| Compound | System | Method | Remark | Result |
|---|---|---|---|---|
| CHCHCHCHCHC* → CHCHCCHCHC* + H* on C49 TiSi2(021) (Si-terminated, a < c < b setting) | - | harmonic transition-state theory on r2SCAN+rVV10//rev-vdW-DF2 | the same calculation in rev-vdW-DF2 missed its lab check on barriers; the barrier may be far too high, as the path may not begin at the reactant's lowest pose | log10 of the forward rate constant in s⁻¹ (200 °C) 5.5; log10 of the forward rate constant in s⁻¹ (300 °C) 6.8; log10 of the forward rate constant in s⁻¹ (400 °C) 7.8 |
| Si (silicon) | antimony-vacancy complex, spin-polarized, total moment 1 μB at charge state 0 and 0 μB at charge state -1, not the lowest-energy structure but a metastable one at charge state 0 | DD-r2SCAN | the spin is unsure; may be a broken-symmetry spin state; it has rearranged away from the named sites; a lower electronic state was found; a real capture probably passes through an excited state; one vibration describes it poorly; such barriers missed their lab check, and real ones can be far lower | classical capture barrier from the configuration-coordinate curves (electron capture at charge 0) 0.12 eV; Marcus capture barrier (electron capture at charge 0) 0.00 eV |